Calculated properties

1. η-carbide-type Mo$_3$Fe$_3$N, Sb in dilute solid solution: r²SCAN (remark: it replaces Fe; with a chemical potential of 0.0 eV for the replaced atom) heat of solution from its element 0.24 eV
2. scandium(III) selenide [C2/m], interstitial lithium, in the growth that favours it most: r²SCAN with HSE06 band edges formation energy with Fermi level in mid gap -0.73 eV
3. CsTbZnSe3 [Cmcm], Mg on Tb's site: r²SCAN+rVV10 with HSE06 band edges (remark: further charges may be stable; 4f levels left out) transition level above valence band (0/-1) 0.70 eV, transition level below conduction band (0/-1) 2.29 eV
4. Bi2MgO4 [C2/m], Bi vacancy: HSE06 transition level above valence band (0/-3) 1.20 eV, transition level below conduction band (0/-3) 2.03 eV
5. gallium niobate [C2/m], substitutional magnesium impurity at the gallium site: r²SCAN with HSE06 band edges transition level above valence band (0/-1) 0.87 eV, transition level below conduction band (0/-1) 4.25 eV
6. Y$_3$Ge$_4$(100) [Cmcm], terminated by Y$_3$Ge$_4$ over Y$_3$Ge$_4$: r²SCAN surface energy 1.26 J/m²
7. B2 PdIn(100), terminated by a half-occupied layer of Pd over In: r²SCAN outer atoms move out from slab middle (Pd) -0.35 Å
8. wurtzite aluminum nitride, substitutional oxygen impurity at the nitrogen site paired with a nitrogen vacancy: HSE06 (remark: O_N–v_N(+4) may not be converged) net spin moment (charge +4) 0 μB